Simulation summary

| formula | symmetry | case | functional | remark | result |
|---|---|---|---|---|---|
| amorphous InGaZnO4 quenched at 3 K/ps | - | O atom (bonded to 3 In and 1 Zn; 3.84 Å from the defect) at interstitial H (charge +1; as a hydroxyl; nearest metals Ga at 2.3 Å, Ga at 2.7 Å, In at 2.8 Å, Zn at 2.9 Å and In at 3.0 Å) | r2SCAN | not checked against measurements; a learned potential made the glass; includes a lasting rearrangement of the glass; without the cell's charged background, about 0.2 eV higher per unit of positive charge; with the core hole its sign may differ | initial-state O 1s binding-energy shift (relative to its element's mean in the defect-free film) 0.17 eV; initial-state O 1s binding-energy shift (relative to the same atom without the defect) 0.33 eV |
| zinc-blende-type ZnO alloyed with Na and Al at cation fractions of 16.7% and 16.7%, respectively | - | fully relaxed, single Zn32Na8Al8O48 SQS | r2SCAN+rVV10 | - | volume per cation site 23.68 Å³ |
| copper (111) surface, bare before adsorption, with 18.2 × 10¹⁴ H atoms/cm² adsorbed | - | A = 0.66 nm² per surface cell | r2SCAN+rVV10 | from a provisional projection | mean H-Cu ICOHP (added H bonded to 3 Cu, in an fcc hollow) -1.29 eV; mean H-Cu bond order ICOBI (added H bonded to 3 Cu, in an fcc hollow) 0.16 |
| bare Rh(111) | - | C atom (bonded to 3 H and Al, and to Rh of the surface; one of 2 alike) of intact adsorbed AlMe3, coverage 1.01 per nm² | r2SCAN ΔSCF on r2SCAN+rVV10 geometries | its lab check passed, but had no case like this | core-level C 1s binding energy (from the Fermi level, calibrated to one measured line) 283.63 eV |
| loss of one Cl atom from adsorbed Al(CH3)Cl2 to the surface, forming Al(CH3)Cl* and Cl*, on Al-terminated RuAl(100) | - | - | harmonic transition-state theory on RPBE//rev-vdW-DF2 | - | log10 of the forward rate constant in s⁻¹ (200 °C) 8.4; log10 of the forward rate constant in s⁻¹ (300 °C) 9.2; log10 of the forward rate constant in s⁻¹ (400 °C) 9.8; log10 of the backward rate constant in s⁻¹ (300 °C, per site at unit coverages) 11.0; log10 of the reaction probability per collision from the gas (300 °C) 0.0 |
| gaseous PtCpMe3 | - | - | PBE0-D3(BJ) | - | dipole moment 1.57 D; HOMO energy -6.34 eV; computed HOMO-LUMO gap 6.05 eV; zero-point energy 511.5 kJ/mol; standard entropy at 298 K 453 J/(mol K); harmonic wavenumber of the strongest infrared band 3042 cm-1 |
| gas-phase reaction MoH2Cp2 + cyclo[OSiH2OSiH2] → MoH(OSiH2OSiH3)Cp2 | - | second reactant: a molecular model of a siloxane ring of two Si; surface modeled: silica | ωB97X-D3(BJ) | - | Mo-H distance (reacting bond in the first reactant) 1.67 Å; Mo-H Mayer bond order (reacting bond in the first reactant) 0.84; Hirshfeld charge on the Mo in the first reactant 0.35 e; Si-O distance (reacting bond in the second reactant) 1.68 Å; Si-O Mayer bond order (reacting bond in the second reactant) 1.06; Hirshfeld charge on the Si at the reaction site in the second reactant 0.5 e |
| amorphous Ta2O5 with 4.7 OH per nm² | - | reaction RuCpEt(CO)2 → Ru(C5H5)Et(CO)* + CO (RuCpEt(CO)2 = dicarbonyl(cyclopentadienyl)(ethyl)ruthenium), 1.27 nm² cell, gas at 10 Pa | transition-state theory on r2SCAN+rVV10 | this method missed its lab check on sticking probabilities; one patch of a glass that a learned potential made; the saddle may be that of another motion; the slab has a lower form; with estimated vibrations | log10 of the prefactor of the reaction from the adsorbed state in s⁻¹ (250 °C) 12.5; log10 of the rate constant of the reaction from the adsorbed state in s⁻¹ (250 °C) -7.5 |
| reaction ZnH(SH)(g) + e⁻ → ZnH⁻(g) + SH(g) | - | - | CCSD(T)//ωB97X-D3(BJ) | not checked against measurements | thermochemical threshold energy at 0 K 2.89 eV |
| non-crystalline In–Ga–Zn oxide with [In]:[Ga]:[Zn] = 1:3:2 | - | O atom (bonded to 2 Ga and 1 Zn; 3.25 Å from the defect) at interstitial H (charge -1; as a hydroxyl; nearest metals Ga at 2.4 Å, Ga at 2.5 Å, Zn at 2.6 Å, Zn at 2.7 Å and In at 2.8 Å) | HSE06 on r2SCAN geometries | such values missed their lab check; a learned potential made the glass; metals trap two of the electrons, and in HSE06 such forms are almost never as stable as charge +1 | quadrupole coupling C_Q of ¹⁷O 5.67 MHz |
| F at the coherent interface of W(001) with TiN(001) | - | 0.80 nm² of interface per solute atom, surface cell ratio 1:1, relative rotation 0°, residual TiN strain 5.9% / 5.9% | RPBE | not checked against measurements; an idealized interface, with no sites tried inside the TiN; a lower, rearranged form isn't counted | segregation energy from a substitutional site in bulk W (negative if bound) (most stable site) -1.83 eV |
| periclase (magnesium monoxide) | - | aluminum at an interstitial site (Al_i) | HSE06 | - | distance from the Al atom to its nearest neighbour, O (charge +3) 1.72 Å; distance from the Al atom to its nearest neighbour, O (charge +2) 1.75 Å; distance from the Al atom to its nearest neighbour, O (charge +1) 1.80 Å |
| a-Al2O3 (7.2 F/nm²) | - | surface F atom (bonded to Al; 0.5 Å below the surface's top heavy atom; one of 2 alike) | r2SCAN ΔSCF on r2SCAN+rVV10 geometries | its lab check passed, but had no case like this; one small patch, and a learned potential made the glass; the surface is metastable, as it has a lower form | core-level F 1s binding energy (from the vacuum level, calibrated to one measured line) 690.53 eV |
| Ge–H bond breaking by F⁻ attack on Ge(SiH3)3-H in water (cluster model for SiGe) | - | 1 M etchant, +3 explicit H2O, direct reaction, no adduct formed | r2SCAN-D4/SMD//B3LYP-D4 | this method missed its lab check | Gibbs energy of the reactant complex relative to the separated reactants (25 °C) 36.5 kJ/mol; Gibbs energy of the first transition state relative to the separated reactants (Ge-F forms, Ge-O forms and Ge-H breaks, 25 °C) 179.0 kJ/mol; Gibbs energy of the intermediate relative to the separated reactants (with the bond broken and a new group on the center, 25 °C) 175.0 kJ/mol; Gibbs energy of the second transition state relative to the separated reactants (H transfer, 25 °C) 169.9 kJ/mol; Gibbs energy of the product complex relative to the separated reactants (25 °C) 59.7 kJ/mol |
| amorphous SiO2 with a surface OH concentration of 4.1 per nm² | - | reaction O-H* + O-SiH2(NEt2)* → (O)2SiH2* + HNEt2 (later ligand exchange; following O-H* + SiH2(NEt2)2 → O-SiH2(NEt2)* + HNEt2; the grafted Si is bonded to one O of the surface), lateral cell area of 1.45 nm² | r2SCAN+rVV10 | one patch of a glass that a learned potential made | zero-point correction to the activation barrier 0.02 eV |
| dissociative ionization of gas-phase SnH3Cl by electron impact to give SnH2Cl⁺ + H + 2e⁻ | - | - | CCSD(T)//ωB97X-D3(BJ) | not checked against measurements | thermochemical threshold energy at 0 K 11.01 eV |
| non-crystalline In–Ga–Zn oxide with [In]:[Ga]:[Zn] = 4:2:3 | - | O atom (neighbours Zn at 1.94 Å (which has 4 O), Zn at 2.00 Å (5 O), Zn at 2.01 Å (5 O), In at 2.13 Å (5 O); 3.88 Å from the defect) at interstitial H (charge -1; as H on metal; nearest metals In at 1.7 Å, In at 2.1 Å, Zn at 2.9 Å, Ga at 3.0 Å and In at 3.1 Å) | HSE06 ΔSCF on r2SCAN geometries | not checked against measurements; a learned potential made the glass; usually not the lowest form at this charge; without the cell's charged background, about 0.2 eV higher per unit of positive charge | core-level O 1s binding-energy shift (relative to its element's mean in the defect-free film) -0.76 eV |
| CoSi(100) slab with one O atom substituted at the Si site 0.6 Å below its Co/Si-terminated surface | - | O displaced from the lattice site after relaxation | r2SCAN+rVV10 on rescaled rev-vdW-DF2 geometries | the same calculation in rev-vdW-DF2 missed its lab check on pure metals; the slab may have a lower magnetic state | segregation energy (from the like site 4.4 Å deep, negative if this site is favored) -2.22 eV |
| clean Mo(110) | - | surface Mo atom (bonded to 10 Mo, and to N and Ta of the adsorbate; 0.2 Å above the adsorbate-free surface's top heavy atom) beside reacted Ta(NMe2)5 (split into C8H24N4Ta (on Mo) and C2H6N (on Mo)), surface concentration Γ = 0.89 nm⁻² | r2SCAN+rVV10 | other products may be lower | shortest bond length Mo-Mo 2.61 Å; longest bond length Mo-Mo 3.26 Å; bond length Mo-N (to the adsorbate) 2.25 Å; bond length Mo-Ta (to the adsorbate) 3.50 Å |
| Cu at the Σ11 (113)[1-10] symmetric tilt grain boundary in fcc Al | - | one solute atom per 0.93 nm² | r2SCAN | only its sign was checked against measurements | Rice-Wang change in the work of separation per solute atom (negative if embrittling) (solute at its most stable site on either fracture surface) 0.03 eV; change in the work of separation per area (solute at its most stable site on either fracture surface) 0.01 J/m² |
| the gas-phase oxidative addition MoCp(CO)(NO) + H2O → MoHCp(OH)(CO)(NO) | - | - | ωB97M-V//ωB97X-D3(BJ) (ωB97X-V for some structures) | - | Eckart tunneling factor at the highest transition state (100 °C) 2.4; Eckart tunneling factor at the highest transition state (200 °C) 1.8; Eckart tunneling factor at the highest transition state (300 °C) 1.5; Eckart tunneling factor at the highest transition state (400 °C) 1.3 |
| indium monophosphide (InP) | F-43m | perfect dislocation of 60° character, Burgers vector 1/2⟨110⟩, line along ⟨110⟩, glide plane (111), core structure: glide set, with a 5/7 ring and a single period, dipole array with cores 20 Å apart | r2SCAN | not checked against measurements | smallest bond angle (at the In core) 92 degrees; largest bond angle (at the In core) 144 degrees; lowest change in an atom's Voronoi volume from the bulk (at the In core) -5.5 %; highest change in an atom's Voronoi volume from the bulk (at the In core) 22.7 % |
| interstitial B at the Σ5 (310)[001] symmetric tilt grain boundary in RhAl with the CsCl structure | - | 1 solute atom per 0.84 nm² | RPBE | not checked against measurements | Rice-Wang change in the work of separation per solute atom (negative if embrittling) (solute at its most stable site on either fracture surface) -0.07 eV |
| cleavage of the SiH2(OCH2CF3)–H bond in gas-phase SiH3(OCH2CF3) | - | - | r2SCAN-D4//ωB97X-D3(BJ) | not checked against measurements | bond dissociation energy at 0 K 3.73 eV |